Computed values

| compound | system | functional | remark | energy of segregation from the most favourable site in bulk NiAl (negative if exothermic) [eV] |
|---|---|---|---|---|
| interstitial C at the asymmetric 52.2° grain boundary (3 -4 0)/(2 -11 10) (Σ75) in CsCl-type NiAl | site ranked 77 of 108 from the most stable by a learned potential, 0.81 solute atoms per nm² | RPBE | not checked against measurements; may depend on the cell's size | -0.34 |